Simulation summary

Cl-terminated Si(001)-(2×1), reaction BH3(g) + Cl* → BH2* + HCl(g) (exchange with a surface group; the two bonds swap partners) at a surface Ge atom next to Ge, 2.36 nm² cell by r2SCAN+rVV10 -> ZPE(separated products) − ZPE(separated reactants) -0.02 eV